scission of surface-bound CH3CH into surface-bound CH3 and CH on Rh(211) by harmonic transition-state theory on rev-vdW-DF2 (remark: this method missed its lab check on barriers) → log10 of the forward rate constant in s⁻¹ (200 °C) 3.8, log10 of the forward rate constant in s⁻¹ (300 °C) 5.3, log10 of the forward rate constant in s⁻¹ (400 °C) 6.4, log10 of the backward rate constant in s⁻¹ (300 °C, per site at unit coverages) 1.2
the reaction SiHN(CH3)2* → N(CH3)2* + SiH* on W(110) by harmonic transition-state theory on optB88-vdW//rev-vdW-DF2 (remark: the same calculation in rev-vdW-DF2 missed its lab check on barriers) → log10 of the forward rate constant in s⁻¹ (200 °C) 11.0, log10 of the forward rate constant in s⁻¹ (300 °C) 11.5, log10 of the forward rate constant in s⁻¹ (400 °C) 11.8, log10 of the backward rate constant in s⁻¹ (300 °C, per site at unit coverages) 6.8
*NH3 → *NH2 + *H on NbSi2(10-12) (Si-terminated) by harmonic transition-state theory on r2SCAN+rVV10//rev-vdW-DF2 (remark: the same calculation in rev-vdW-DF2 missed its lab check on barriers) → log10 of the forward rate constant in s⁻¹ (200 °C) 3.4, log10 of the forward rate constant in s⁻¹ (300 °C) 5.0, log10 of the forward rate constant in s⁻¹ (400 °C) 6.2, log10 of the backward rate constant in s⁻¹ (300 °C, per site at unit coverages) -3.7, log10 of the reaction probability per collision from the gas (300 °C) -3.0
reaction Ru(cymene)* + O* → Ru(cyclo[C(C(CH3)2)CHCHC(CH3)CHCH])* + OH* on Ru(0001), cymene: p-cymene by harmonic transition-state theory on RPBE//rev-vdW-DF2 (remark: the barrier may be too low, as DFT didn't follow the whole path) → log10 of the forward rate constant in s⁻¹ (200 °C, per site at unit coverages) -0.7, log10 of the forward rate constant in s⁻¹ (300 °C, per site at unit coverages) 1.8, log10 of the forward rate constant in s⁻¹ (400 °C, per site at unit coverages) 3.5, log10 of the backward rate constant in s⁻¹ (300 °C, per site at unit coverages) 12.9
conversion of cyclic SiSiSi to open-chain SiSiSi (both adsorbed) on Mo(321) by harmonic transition-state theory on optB88-vdW//rev-vdW-DF2 (remark: the same calculation in rev-vdW-DF2 missed its lab check on barriers; an adsorbate's atoms are at most weakly bonded to each other; the saddle has no imaginary mode on a rigid slab) → log10 of the forward rate constant in s⁻¹ (200 °C) 11.7, log10 of the forward rate constant in s⁻¹ (300 °C) 11.8, log10 of the forward rate constant in s⁻¹ (400 °C) 11.9, log10 of the backward rate constant in s⁻¹ (300 °C) -0.7
the reaction TaCp(CO)* → Ta(Cp)* + CO* on Si-terminated TaSi2(10-12) by harmonic transition-state theory on rev-vdW-DF2 (remark: this method missed its lab check on barriers; the surface itself rearranges) → log10 of the forward rate constant in s⁻¹ (200 °C) 8.3, log10 of the forward rate constant in s⁻¹ (300 °C) 9.2, log10 of the forward rate constant in s⁻¹ (400 °C) 9.9
*MoO2Cl → *MoOCl + *O on Mo3Si(110) (Si-terminated) by harmonic transition-state theory on optB88-vdW//rev-vdW-DF2 (remark: the same calculation in rev-vdW-DF2 missed its lab check on barriers; the barrier may be far too high, as the path may not begin at the reactant's lowest pose) → log10 of the forward rate constant in s⁻¹ (200 °C) 4.7, log10 of the forward rate constant in s⁻¹ (300 °C) 6.2, log10 of the forward rate constant in s⁻¹ (400 °C) 7.2, log10 of the backward rate constant in s⁻¹ (300 °C, per site at unit coverages) 6.8
*RuH2 → *RuH + *H on RuAl(100) (Al-terminated) by harmonic transition-state theory on optB88-vdW//rev-vdW-DF2 (remark: the same calculation in rev-vdW-DF2 missed its lab check on barriers) → log10 of the forward rate constant in s⁻¹ (200 °C) 2.0, log10 of the forward rate constant in s⁻¹ (300 °C) 4.1, log10 of the forward rate constant in s⁻¹ (400 °C) 5.6, log10 of the backward rate constant in s⁻¹ (300 °C, per site at unit coverages) 9.9
surface reaction SiF2N(CH3)2_ads → N(CH3)2_ads + SiF2_ads on tetragonal MoSi2(112), Si termination by harmonic transition-state theory on r2SCAN+rVV10//rev-vdW-DF2 (remark: the same calculation in rev-vdW-DF2 missed its lab check on barriers) → log10 of the forward rate constant in s⁻¹ (200 °C) 4.5, log10 of the forward rate constant in s⁻¹ (300 °C) 6.0, log10 of the forward rate constant in s⁻¹ (400 °C) 7.0, log10 of the backward rate constant in s⁻¹ (300 °C, per site at unit coverages) 9.0
the reaction Al(C2H5)2(Cp)* → Al(C2H5)2* + (Cp)* on Al-terminated Al3Ta(110) by harmonic transition-state theory on r2SCAN+rVV10//rev-vdW-DF2 (remark: the same calculation in rev-vdW-DF2 missed its lab check on barriers) → log10 of the forward rate constant in s⁻¹ (200 °C) 10.8, log10 of the forward rate constant in s⁻¹ (300 °C) 11.2, log10 of the forward rate constant in s⁻¹ (400 °C) 11.4, log10 of the backward rate constant in s⁻¹ (300 °C, per site at unit coverages) 4.2, log10 of the reaction probability per collision from the gas (300 °C) -0.1
H2* + Cl* → HCl* + H* on the silicon-terminated (112) surface of tetragonal WSi2 by harmonic transition-state theory on r2SCAN+rVV10//rev-vdW-DF2 (remark: the same calculation in rev-vdW-DF2 missed its lab check on barriers) → log10 of the forward rate constant in s⁻¹ (200 °C, per site at unit coverages) -2.5, log10 of the forward rate constant in s⁻¹ (300 °C, per site at unit coverages) -0.5, log10 of the forward rate constant in s⁻¹ (400 °C, per site at unit coverages) 0.9, log10 of the backward rate constant in s⁻¹ (300 °C, per site at unit coverages) 8.4
transfer of one Cl atom from SiCl3N(C(CH3)(NCH(CH3)2))(CH(CH3)2)* to the Si-terminated NiSi2(111) surface, leaving SiCl2N(C(CH3)(NCH(CH3)2))(CH(CH3)2)* by harmonic transition-state theory on r2SCAN+rVV10//rev-vdW-DF2 (remark: the same calculation in rev-vdW-DF2 missed its lab check on barriers; a lower, chelated state may have been missed; the saddle is mainly another motion than the bond's breaking) → log10 of the forward rate constant in s⁻¹ (200 °C) 3.7, log10 of the forward rate constant in s⁻¹ (300 °C) 5.0, log10 of the forward rate constant in s⁻¹ (400 °C) 5.9
formation of dmap* and SiCl* from SiClOCH(CH2N(CH3)2)(CH3)* on the NiSi(111) surface terminated by Ni and Si, dmap: 1-dimethylamino-2-propoxide by harmonic transition-state theory on optB88-vdW//rev-vdW-DF2 (remark: the same calculation in rev-vdW-DF2 missed its lab check on barriers; the saddle has no imaginary mode on a rigid slab; the barrier may be too low, as DFT didn't follow the whole path) → log10 of the forward rate constant in s⁻¹ (200 °C) 9.2, log10 of the forward rate constant in s⁻¹ (300 °C) 9.8, log10 of the forward rate constant in s⁻¹ (400 °C) 10.2, log10 of the backward rate constant in s⁻¹ (300 °C, per site at unit coverages) 5.5
CH3O* → CH3* + O* on N/Ti-terminated TiN(100) by harmonic transition-state theory on optB88-vdW//rev-vdW-DF2 (remark: the same calculation in rev-vdW-DF2 missed its lab check on barriers; a structure isn't fully relaxed) → log10 of the forward rate constant in s⁻¹ (200 °C) -7.0, log10 of the forward rate constant in s⁻¹ (300 °C) -3.5, log10 of the forward rate constant in s⁻¹ (400 °C) -1.0, log10 of the backward rate constant in s⁻¹ (300 °C, per site at unit coverages) -5.4
Mo(NH2)(PF3)3(ad) → Mo(NH)(PF3)3(ad) + H(ad) on β-Mo2N(001) (Mo/N-terminated) by harmonic transition-state theory on optB88-vdW//rev-vdW-DF2 (remark: the same calculation in rev-vdW-DF2 missed its lab check on barriers) → log10 of the forward rate constant in s⁻¹ (200 °C) -2.0, log10 of the forward rate constant in s⁻¹ (300 °C) 0.6, log10 of the forward rate constant in s⁻¹ (400 °C) 2.5, log10 of the backward rate constant in s⁻¹ (300 °C, per site at unit coverages) 2.5
TiI4* + AlH3* -> AlH3I* + TiI3* on γ-TiAl(110) with Al termination by harmonic transition-state theory on optB88-vdW//rev-vdW-DF2 (remark: the same calculation in rev-vdW-DF2 missed its lab check on barriers; an adsorbed state has a lower form, perhaps behind a barrier; only an estimate, as no saddle converged; further bonds break past the saddle) → log10 of the forward rate constant in s⁻¹ (200 °C, per site at unit coverages) 11.3, log10 of the forward rate constant in s⁻¹ (300 °C, per site at unit coverages) 11.3, log10 of the forward rate constant in s⁻¹ (400 °C, per site at unit coverages) 11.3